BaTiO₃ (barium titanium oxide) [Cmcm] by r²SCAN → shear elastic modulus 30 GPa, E-modulus 80 GPa; vs experiment: BaTiO3 (P4mm): shear modulus = 38 GPa (ceramic, 298 K, about 99% dense, ultrasonic), Young's modulus = 110 GPa (ceramic, poled)
AlFeGaSe₄ [I4̄] by r²SCAN → shear elastic modulus 22 GPa, E-modulus 56 GPa
NiSmSn [Pnma] by r²SCAN → shear elastic modulus 41 GPa, E-modulus 106 GPa
SiTc₂W [Fm3̄m] by r²SCAN → shear elastic modulus 125 GPa, E-modulus 329 GPa
Ca₂GeS₄Sr [Pm] by r²SCAN → shear elastic modulus 30 GPa, E-modulus 75 GPa
Ge₂H₂Si₅ [Pm] by r²SCAN+D4 → shear elastic modulus 17 GPa, E-modulus 41 GPa
Co₂MnNb₂NiO₉ [P3̄] by r²SCAN+rVV10 → shear elastic modulus 55 GPa, E-modulus 149 GPa
PdTe₈Ti₄ [P3̄m1] by r²SCAN → shear elastic modulus 25 GPa, E-modulus 64 GPa
C₄Hf₅N [Immm] by r²SCAN → shear elastic modulus 205 GPa, E-modulus 484 GPa
Cs₄F₁₉K₃Mg₆ [I4/mmm] by r²SCAN+rVV10 → shear elastic modulus 36 GPa, E-modulus 91 GPa
RuTc₂Ti₃ [Cmmm] by r²SCAN → shear elastic modulus 89 GPa, E-modulus 236 GPa
Ga₃RbTe₄ [P2/m] by r²SCAN+rVV10 → shear elastic modulus 9 GPa, E-modulus 23 GPa
AlGeNi₄Zn₂ [P4/mmm] by r²SCAN → shear elastic modulus 50 GPa, E-modulus 138 GPa
BiIn₂LaS₆ [Pmn2₁] by r²SCAN+rVV10 → shear elastic modulus 18 GPa, E-modulus 46 GPa
RuP [P-1] by r²SCAN → shear elastic modulus 104 GPa, E-modulus 269 GPa
wollastonite-type calcium metagermanate by r²SCAN → shear elastic modulus 41 GPa, E-modulus 107 GPa; vs experiment: CaGeO3 (perovskite, Pnma): shear modulus = 109 GPa (isotropic aggregate)
AgBa₂O₆W [I4/m] by r²SCAN+U → shear elastic modulus 42 GPa, E-modulus 112 GPa
Al15WO24 [R32] by r²SCAN → shear elastic modulus 155 GPa, E-modulus 387 GPa
Ru₅SrTa₄ [P4/mmm] by r²SCAN → shear elastic modulus 65 GPa, E-modulus 173 GPa
GaMgNO [Pca2₁] by r²SCAN → shear elastic modulus 74 GPa, E-modulus 191 GPa
Nb₂SiTe₄ [P2₁/c] by r²SCAN+rVV10 → shear elastic modulus 25 GPa, E-modulus 63 GPa
Cs₃Sc₈Se₁₆Th₃ [R3̄m] by PBEsol → shear elastic modulus 27 GPa, E-modulus 69 GPa
Ag₂O₁₁Te₄ [Pmmn] by r²SCAN → shear elastic modulus 52 GPa, E-modulus 127 GPa
SrTaN2 [R-3m] by r²SCAN → shear elastic modulus 139 GPa, E-modulus 337 GPa
Bi3Mn3O11 [Pn-3] by r²SCAN → shear elastic modulus 83 GPa, E-modulus 215 GPa
GaS [Pnnm] by r²SCAN → shear elastic modulus 20 GPa, E-modulus 50 GPa
ordered Sn₀.₂₅Ge₀.₅Si₀.₂₅ [Cmcm] by r²SCAN → shear elastic modulus 47 GPa, E-modulus 114 GPa
WMo2Te6 [Cmcm] by r²SCAN+rVV10 → shear elastic modulus 31 GPa, E-modulus 73 GPa
Ta2NbC3 [P63/mmc] by r²SCAN → shear elastic modulus 191 GPa, E-modulus 480 GPa
BaO₃Po [Pnma] by r²SCAN → shear elastic modulus 55 GPa, E-modulus 143 GPa
Li2Fe2O3 [C2] by r²SCAN+U+rVV10 → shear elastic modulus 63 GPa, E-modulus 164 GPa
O₃PtSr [Pnma] by r²SCAN → shear elastic modulus 68 GPa, E-modulus 181 GPa